First-principles data

## FeSi-type rhenium monosilicide
LAK results
enthalpy of formation: -0.24 eV atom⁻¹
experiment: formation enthalpy -52.7 kJ/mol (cubic, 298 K, uncertainty 20.9 kJ/mol)

## Al2GaInSb4 (P-42m, #111)
OFR2 results
enthalpy of formation: -0.19 eV atom⁻¹

## alpha-cristobalite SiO2 (P41212)
DFT (PBEsol) results
enthalpy of formation: -2.88 eV atom⁻¹
experiment: formation enthalpy -215.95 kcal/mol (β-cristobalite, 298 K, low-temperature form, below 523 K)

## CdGa$_4$Sb$_4$S (R3m)
DFT (PBEsol) results
enthalpy of formation: -0.21 eV atom⁻¹

## LaPdGeC (P4/nmm)
r2SCAN+D3(BJ)-ATM results
enthalpy of formation: -0.50 eV atom⁻¹

## NbMo2C2 (R-3m)
hybrid DFT (HSE06) results
enthalpy of formation: -0.30 eV atom⁻¹

## BaAg2Si2 (I4/mmm)
PET-OMAD-S (machine-learned potential) results
enthalpy of formation: -0.30 eV atom⁻¹

## MgPb2SnTe4 (P2/m)
DFT (r2SCAN) results
enthalpy of formation: -0.55 eV atom⁻¹

## Co-Ni-Pt-Cu compound CoNi$_2$Pt$_3$Cu$_6$ (C2/m)
hybrid DFT (HSE06) results
remark: doubtful
enthalpy of formation: -0.12 eV atom⁻¹

## sodium cadmium phosphate (NaCdPO$_4$) (I$\bar{4}$)
RPA@r2SCAN results
enthalpy of formation: -2.16 eV atom⁻¹

## FrTlIBr (P2/m)
hybrid DFT (HSE06) results
enthalpy of formation: -1.31 eV atom⁻¹

## Sc$_4$As$_3$Te (Cmmm)
vdW-DF-C09 results
remark: doubtful: it includes the strain energy of another functional's geometry
enthalpy of formation: -1.45 eV atom⁻¹